Computed values

When a surface Hf atom (bonded to 6 O, and to F of the adsorbate; 3.3 Å below the adsorbate-free surface's top heavy atom) beside intact adsorbed SiMe3F on amorphous HfO2 with 6.7 OH per nm² (coverage 0.84 per nm²) is calculated with r2SCAN ΔSCF on r2SCAN+rVV10 geometries (remark: its lab check passed, but had no case like this; one small patch, and a learned potential made the glass; its calibration, in a metal, may not carry over; less sure for a transition metal in a compound), the EB(Hf 4f7/2) (adsorbate-free surface E_vac = 0, calibrated to one experimental line) is 20.85 eV.